Simulation summary

Formula; System; Functional; Remark; Result
TiN(100) (bare) versus OH-terminated a-SiO₂ at 4.1 per nm²; initial uptake of bis(N,N'-diisopropylacetamidinato)manganese with no inhibitor, precursor at 10 Pa; transition-state theory on rev-vdW-DF2//r2SCAN+rVV10 (no better than guessing on published processes); "this method missed its lab check on sticking probabilities; first steps on ideal surfaces, not a film's selectivity; one patch of a glass that a learned potential made; the limits are for a further step that takes 1 s or no time; the slab has a lower form; this approach missed its lab check on selectivity; uptake on SiO2 may be too high; uptake on TiN(100) may be too high"; "lower limit of log10 of the uptake rate on TiN(100) over that on SiO2 (350 °C) -2.2; upper limit of log10 of the uptake rate on TiN(100) over that on SiO2 (350 °C) -0.4"
α-cristobalite SiO₂(101) with a surface Si-H density of 4.9 nm⁻²; reaction Si-H* + Hf(NEtMe)4 → Si-NEtMe* + HfH(NEtMe)3 (Hf(NEtMe)4 = tetrakis(ethylmethylamido)hafnium), 1.63 nm² cell, gas at 10 Pa; transition-state theory on ωB97M-V//r2SCAN+rVV10; "r2SCAN+rVV10 missed its lab check on sticking probabilities; an unconfirmed saddle; with estimated vibrations"; "log10 of the net rate per site in s⁻¹, ignoring competing reactions (150 °C) -2.6; log10 of the net rate per site in s⁻¹, ignoring competing reactions (250 °C) -3.3; log10 of the net rate per site in s⁻¹, ignoring competing reactions (350 °C) -3.7; log10 of the net rate per site in s⁻¹, ignoring competing reactions (450 °C) -4.0"
clean TiN(100); "reaction [C2H6N]* + Ru(cymene)(chd) → [C2H6N]Ru(cymene)* + chd (Ru(cymene)(chd) = (1,3-cyclohexadiene)(p-cymene)ruthenium) at a full inhibitor layer of bis(dimethylamino)dimethylsilane (bound by SiMe2(NMe2)2 → SiC4H12N* + C2H6N*; 1.1 per nm²), 1.78 nm² cell"; optB88-vdW//r2SCAN+rVV10; "not checked against measurements; from a constrained structure, not a true saddle"; "transition-state energy (relative to the separated reactants) 1.79 eV; activation barrier (from the adsorbed state) 2.81 eV"
Ru (101̄0), bare; inhibitor layer of butanethiol (bound by BuSH → C4H9S* + ½ H2), 0.92 nm² cell; optB88-vdW//r2SCAN+rVV10; "r2SCAN+rVV10 missed its lab check on layers' densities and losses; its electronic state is in doubt"; saturation coverage (until sites run out or further molecules gain over 2.0 eV less than the first) 6.5 molecules per nm²
bare Mo(110); "reaction [O]* + MoOF4 → F* + [O]MoOF3* at a full inhibitor layer of acetic acid (bound by AcOH → C2H3O* + O* + ½ H2; 3.9 per nm²), 1.54 nm² cell"; optB88-vdW//r2SCAN+rVV10; not checked against measurements; reaction energy (from the separated reactants to the adsorbed products) -1.83 eV
a-Al₂O₃ with an OH site density of 7.2 sites/nm²; "bis(acetylacetonato)dioxomolybdenum adsorbed on a full inhibitor layer of acetylacetone (enol) (bound by Hacac + OH* → C5H7O2* + H2O; 3.6 per nm²), 1.11 nm² cell"; transition-state theory on rev-vdW-DF2//r2SCAN+rVV10; "not checked against measurements; crowded by its periodic images; one patch of a glass that a learned potential made; the slab has a lower form; with estimated vibrations"; "Arrhenius activation energy of molecular desorption (250 °C) 0.60 eV; log10 of the rate constant of molecular desorption in s⁻¹ (150 °C) 11.4; log10 of the rate constant of molecular desorption in s⁻¹ (250 °C) 12.8"
amorphous HfO₂ with 6.7 OH per nm², carrying the product of O-H* + WF₆ → O-WF₅* + HF; reaction WF5* + H2 → WHF4* + HF, 1.19 nm² cell; r2SCAN+rVV10; "one patch of a glass that a learned potential made; the precursor's own reaction is doubtful"; "H-F distance at the transition state (a bond that the reaction forms) 1.14 Å; W-H distance at the transition state (a bond that the reaction forms) 1.85 Å; H-H distance at the transition state (a bond that the reaction breaks) 1.01 Å; W-F distance at the transition state (a bond that the reaction breaks) 2.33 Å; lower bound on the transition state's imaginary frequency 426 cm-1; zero-point correction to the transition-state energy (relative to the separated reactants) 0.14 eV"
Cu (111), bare; "reaction TiBr4 → TiBr3* + Br* at a full inhibitor layer of aniline (bound by aniline → C6H6N* + ½ H2; 5.4 per nm²), 1.48 nm² cell"; rev-vdW-DF2//r2SCAN+rVV10; "not checked against measurements; a surface atom is drawn up, over an unknown barrier; includes a rearrangement of the surface; the inhibitors move aside, over an unknown barrier"; reaction energy (from the separated reactants to the adsorbed products) 0.29 eV
Si(100)-(2×1), with one NH2 and one H on each dimer, and every NH2 on the same side of the row; reaction N-H* + RuO4 → N-RuO3(OH)*, 1.18 nm² cell, gas at 10 Pa; transition-state theory on optB88-vdW//r2SCAN+rVV10; "r2SCAN+rVV10 missed its lab check on sticking probabilities; a lower, reacted state exists; an electron probably moves on adsorption; the product can fall back, so it assumes a further step that takes 1 s; with estimated vibrations"; "log10 of the net rate per site in s⁻¹, ignoring competing reactions (150 °C) -16.6; log10 of the net rate per site in s⁻¹, ignoring competing reactions (250 °C) -15.9; log10 of the net rate per site in s⁻¹, ignoring competing reactions (350 °C) -15.5; log10 of the net rate per site in s⁻¹, ignoring competing reactions (450 °C) -15.2"
a-MoO₃ with 4.1 OH/nm² (Mo native oxide model); "reaction O-H* + Ru(EtCp)2 → O-Ru(EtCp)* + EtCpH (Ru(EtCp)2 = bis(ethylcyclopentadienyl)ruthenium) at a full inhibitor layer of ethanol (bound by EtOH + OH* → C2H5O* + H2O; 3.4 per nm²), less one molecule per cell,, 1.46 nm² cell"; HSE06-D3(BJ)//r2SCAN+rVV10; "not checked against measurements; one patch of a glass that a learned potential made"; reaction energy (from the separated reactants to the adsorbed products) -0.52 eV
Co (0001), bare; "MoO2Cl2 adsorbed on a full inhibitor layer of butylphosphonic acid (bound by BuPO3H2 → PC4H10O3* + ½ H2; 5.4 per nm²), less one molecule per cell,, 1.47 nm² cell, gas at 10 Pa"; transition-state theory on r2SCAN+rVV10; "not checked against measurements; it binds more strongly between the inhibitors; rates may be too high at low temperature; with estimated vibrations"; log10 of the equilibrium fractional coverage by the intact molecule, ignoring reactions (400 °C) -8.5
clean CoSi₂(111) whose top three atomic planes are Si, Co and Si, in that order; "reaction C4H9S* → C4H8 + SH* at a full inhibitor layer of butanethiol (bound by BuSH → C4H9S* + H*; 3.6 per nm²), 1.10 nm² cell"; transition-state theory on optB88-vdW//r2SCAN+rVV10; "r2SCAN+rVV10 missed its lab check on layers' densities and losses; a higher saddle may lie on the way; a structure isn't fully relaxed; the loss may only thin the layer"; "log10 of the net rate per site in s⁻¹, ignoring competing reactions (150 °C) -7.0; log10 of the net rate per site in s⁻¹, ignoring competing reactions (250 °C) -2.8; log10 of the net rate per site in s⁻¹, ignoring competing reactions (350 °C) -0.1; log10 of the net rate per site in s⁻¹, ignoring competing reactions (450 °C) 1.8"
hydroxylated monoclinic ZrO2(-111), with 4.5 bridging OH per nm², carrying the product of O-H* + RuCpEt(CO)2 → O-RuEt(CO)2* + CpH; reaction RuEt(CO)2* + H2 → RuH(CO)2* + C2H6, 1.33 nm² cell, gas at 10 Pa; transition-state theory on r2SCAN+rVV10; "not checked against measurements; a higher saddle may lie on the way; the reference surface relaxed to a lower form"; "Arrhenius activation energy of the reaction from the adsorbed state (250 °C) 0.57 eV; log10 of the prefactor of the reaction from the adsorbed state in s⁻¹ (250 °C) 9.7; log10 of the rate constant of the reaction from the adsorbed state in s⁻¹ (250 °C) 4.2; log10 of the reverse rate constant in s⁻¹ (250 °C) -0.5; log10 of the reaction probability per collision (250 °C) -8.5"
2×1 reconstruction of the Si₀.₅Ge₀.₅ (100) surface terminated with one hydrogen per dimerized atom; reaction Ge-H* + Hf(NEtMe)4 → Ge-Hf(NEtMe)3* + HNEtMe (Hf(NEtMe)4 = tetrakis(ethylmethylamido)hafnium), 1.22 nm² cell; r2SCAN+rVV10; "this method missed its lab check on barriers; crowded by its periodic images; one random arrangement of the alloy"; "activation barrier (from the adsorbed state) 0.32 eV; transition-state energy (relative to the separated reactants) -0.52 eV"
(0001)-oriented hexagonal La₂O₃ with a hydroxyl-terminated surface carrying 10.0 OH sites per nm²; "reaction [C4H9S]* + Ru(EtCp)2 → EtCp* + [C4H9S]Ru(EtCp) (Ru(EtCp)2 = bis(ethylcyclopentadienyl)ruthenium) at a full inhibitor layer of butanethiol (bound by BuSH + OH* → C4H9S* + H2O; 5.8 per nm²), 1.20 nm² cell"; r2SCAN+rVV10; "not checked against measurements; crowded by its periodic images; from a constrained structure, not a true saddle; the slab has a lower form; the surface has many forms, and lower ones may exist"; activation barrier (from the adsorbed state) 10.59 eV
bare NiSi(010), in the setting Pnma, whose b is the shortest axis; "reaction [C4H9S]* + Ru(EtCp)2 → EtCp* + [C4H9S]Ru(EtCp) (Ru(EtCp)2 = bis(ethylcyclopentadienyl)ruthenium) at a full inhibitor layer of butanethiol (bound by BuSH → C4H9S* + H*; 4.4 per nm²), 1.13 nm² cell, gas at 10 Pa"; transition-state theory on rev-vdW-DF2//r2SCAN+rVV10; "not checked against measurements; from a constrained structure, not a true saddle; the slab has a lower form; with estimated vibrations"; log10 of the rate constant of the reaction from the adsorbed state in s⁻¹ (250 °C) -38.9
non-crystalline RuO₂ skin on Ru(0001) carrying 3.8 OH groups per nm² (native oxide of ruthenium, modelled); reaction O-H* + Mo(NtBu)2(NMe2)2 → O-Mo(NtBu)2(NMe2)* + HNMe2 (Mo(NtBu)2(NMe2)2 = bis(tert-butylimido)bis(dimethylamido)molybdenum), 1.57 nm² cell; optB88-vdW//r2SCAN+rVV10; "r2SCAN+rVV10 missed its lab check on barriers; a lower path may exist; its electronic state is in doubt; one patch of a glass that a learned potential made"; transition-state energy (relative to the separated reactants) -2.38 eV
bare cubic TaN(100), distorted; "reaction Hf(OiPr)4 → C12H27HfO4* + H* (by C-H scission, on the surface's metal atoms; Hf(OiPr)4 = tetraisopropoxohafnium), 1.54 nm² cell"; r2SCAN+rVV10; "this method missed its lab check on barriers; a structure isn't fully relaxed; the ideal slab's distortion is peculiar to this cell"; "activation barrier (from the adsorbed state) 1.31 eV; transition-state energy (relative to the separated reactants) -3.60 eV"
amorphous WO3 with 4.1 OH per nm² (a model of tungsten's native oxide), carrying the product of MoO2(acac)2 → MoO2(acac)* + acac*; reaction MoO2(acac)* + H2 → (MoO2(acac)·H2)* (with its H-H bond parted), 1.46 nm² cell, gas at 10 Pa; transition-state theory on rev-vdW-DF2//r2SCAN+rVV10; "not checked against measurements; a spin crossing wasn't calculated; one patch of a glass that a learned potential made; the path was followed in a higher electronic state; the precursor's own reaction is doubtful; with estimated vibrations"; log10 of the rate constant of the reaction from the adsorbed state in s⁻¹ (250 °C) -4.9
amorphous InGaZnO4 with 6.9 OH per nm²; "tricarbonyl(trimethylenemethane)ruthenium adsorbed on a full inhibitor layer of aniline (bound by aniline + OH* → C6H6N* + H2O; 4.3 per nm²), less one molecule per cell,, 1.16 nm² cell"; HSE06-D3(BJ)//r2SCAN+rVV10; "not checked against measurements; one patch of a glass that a learned potential made; the slab has a lower form"; molecular adsorption energy (negative if bound) -0.71 eV
bare W(110); "pentakis(dimethylamido)tantalum adsorbed on a full inhibitor layer of butanethiol (bound by BuSH → C4H9S* + ½ H2; 6.1 per nm²), 1.48 nm² cell"; rev-vdW-DF2//r2SCAN+rVV10; not checked against measurements; molecular adsorption energy (negative if bound) -0.48 eV
rutile SnO₂(110) with 4.7 nm⁻² terminal OH and 4.7 nm⁻² bridging OH; MoCl5 adsorbed, 1.29 nm² cell; r2SCAN+rVV10; "not checked against measurements; includes a surface proton's move; sensitive to the slab's thickness"; molecular adsorption energy (negative if bound) -2.03 eV
β-Si3N4(0001) with 6.0 OH and 6.0 NH per nm², carrying the product of O-H* + RuCp2 → O-Ru(C5H5)* + CpH; reaction Ru(C5H5)* + H2 → RuH(C5H5)* + H* (with that H on an atom that held the fragment), 1.50 nm² cell; optB88-vdW//r2SCAN+rVV10; "not checked against measurements; the slab has a lower form"; reaction energy (from the separated reactants to the adsorbed products, with the surface annealed) 0.01 eV
a-MoO₃ (4.1 OH/nm², model of Mo native oxide) vs. a-SiO₂ (4.1 OH/nm²); initial uptake of dimethylbis(methylcyclopentadienyl)hafnium with no inhibitor, precursor at 10 Pa; transition-state theory on r2SCAN+rVV10 (no better than guessing on published processes); "this method missed its lab check on sticking probabilities; first steps on ideal surfaces, not a film's selectivity; one patch of a glass that a learned potential made; the slab has a lower form; this approach missed its lab check on selectivity; uptake on oxidised Mo is rough"; "log10 of the uptake rate on oxidised Mo over that on SiO2 (150 °C) 0.3; log10 of the uptake rate on oxidised Mo over that on SiO2 (250 °C) 0.5; log10 of the uptake rate on oxidised Mo over that on SiO2 (350 °C) 0.5"
Si₀.₅Ge₀.₅(100)-(2×1) surface with one H per dimer atom versus an amorphous SiO₂ surface with 4.1 OH per nm²; initial uptake of RuO4 with no inhibitor, precursor at 10 Pa; transition-state theory on HSE06-D3(BJ)//r2SCAN+rVV10 (no better than guessing on published processes); "r2SCAN+rVV10 missed its lab check on sticking probabilities; first steps on ideal surfaces, not a film's selectivity; one patch of a glass that a learned potential made; the limits are for a further step that takes 1 s or no time; the slab has a lower form; this approach missed its lab check on selectivity"; "lower limit of log10 of the uptake rate on H-terminated SiGe over that on SiO2 (150 °C) 13.2; lower limit of log10 of the uptake rate on H-terminated SiGe over that on SiO2 (250 °C) 11.2; lower limit of log10 of the uptake rate on H-terminated SiGe over that on SiO2 (350 °C) 9.7; upper limit of log10 of the uptake rate on H-terminated SiGe over that on SiO2 (150 °C) 24.9; upper limit of log10 of the uptake rate on H-terminated SiGe over that on SiO2 (250 °C) 22.9; upper limit of log10 of the uptake rate on H-terminated SiGe over that on SiO2 (350 °C) 21.4"
a-Ta₂O₅ with an OH site density of 4.7 sites/nm²; "tricarbonyl(trimethylenemethane)ruthenium adsorbed on a full inhibitor layer of butylphosphonic acid (bound by BuPO3H2 + OH* → PC4H10O3* + H2O; 4.7 per nm²), 1.27 nm² cell"; transition-state theory on ωB97M-V//r2SCAN+rVV10; "not checked against measurements; one patch of a glass that a learned potential made; the slab has a lower form; with estimated vibrations"; "log10 of the rate constant of molecular desorption in s⁻¹ (150 °C) 11.4; log10 of the rate constant of molecular desorption in s⁻¹ (250 °C) 12.6"